DFT results

Formula, Space group, Case, Functional, Remark, E_surf [J/m2], expt.
FeB-type hafnium monosilicide, -, "(001)-oriented surface, 13.1 Å film", revPBE, doubtful: it includes the strain energy of another functional's geometry, 2.2, -
BaNi2PAs, I4mm, "(100) surface, 4.0 Å film", DFT-PBEsol, -, 0.8, -
ordered Sc0.75Al0.25N, C2/m, "(010)-oriented surface, 7.7 Å film", DFT-r2SCAN, -, 2.9, -
delafossite PdCoO2, R-3m, "(11-20) surface, 5.7 Å film", PBEsol+U, doubtful: it includes the strain energy of another functional's geometry, 1.8, -
AlGa2B3N6, Cm, "(010)-oriented surface, 12.9 Å film", DFT-r2SCAN, "doubtful: the cells may differ in a second way, such as a distortion that only some of them made, so their differences needn't come from the stated change", 0.3, -
NbW3, Cmmm, "(010) surface, 6.7 Å film", DFT-PBEsol, -, 3.4, -
IrCuAl4, I422, "(100) surface, 12.1 Å film", DFT-PBEsol, -, 1.8, -
Ga2AlN3, P3m1, "(11-20) surface, 7.9 Å film", DFT-PBEsol, -, 2.1, -
Fe2CoNi, I-4m2, "(100)-oriented surface, 7.0 Å film", PET-OMat-S (machine-learned potential), -, 2.4, -
CsInO2, P63/mmc, "(11-20) surface, 6.8 Å film", DFT-PBEsol, -, 0.4, -
WSn2, P6222, "(0001)-oriented surface, 15.0 Å film", DFT-PBEsol, doubtful: it includes the strain energy of another functional's geometry, 1.0, -
Ag2CuIn, P3m1, "(11-20)-oriented surface, 6.0 Å film", DFT-PBEsol, -, 0.8, -
rutile titania, -, "(110)-oriented surface, 12.9 Å film", DFT (LDA), -, 0.7, "TiO2 (rutile, P42/mnm): mean surface energy = 2.2 J/m² (anhydrous surface)"
W2GeSi3, Amm2, "(010) surface, 9.1 Å film", DFT-PBE, doubtful: it includes the strain energy of another functional's geometry, 2.1, -
CrAu3, Pm-3m, "(111)-oriented surface, 7.0 Å film", DFT-r2SCAN, doubtful: it includes the strain energy of another functional's geometry, 0.9, -
InBNP, R3m, "(11-20) surface, 5.1 Å film", PET-OMat-S (machine-learned potential), -, 0.9, -
ordered Zr0.5Ti0.5Si2, C2/m, "(110)-oriented surface, 10.5 Å film", DFT (LDA), doubtful: it includes the strain energy of another functional's geometry, 2.1, -
orthorhombic ruthenium diboride, -, "(100)-oriented surface, 5.7 Å film", DFT-PBE, doubtful: it includes the strain energy of another functional's geometry, 2.5, -
ordered NiGe0.5Si0.5, Pmc21, "(010)-oriented surface, 5.7 Å film", DFT (LDA), doubtful: it includes the strain energy of another functional's geometry, 2.4, -
HgS (mercuric sulfide), P63mc, "(10-10)-oriented surface, 3.6 Å film", DFT-PBEsol, -, 0.2, -
InGa2P2As, Imm2, "(100)-oriented surface, 6.1 Å film", DFT-PBE, -, 0.6, -
ordered Hf0.5Ti0.5O2, C2/m, "(110)-oriented surface, 10.9 Å film", DFT-PBEsol, -, 0.7, -
TiPdSi2, Pmn21, "(100)-oriented surface, 3.9 Å film", PET-OMAD-S (machine-learned potential), -, 1.4, -
SnSb2S2Te2, R-3m, "(10-11)-oriented surface, 3.5 Å film", PET-OMAD-S (machine-learned potential), -, 0.4, -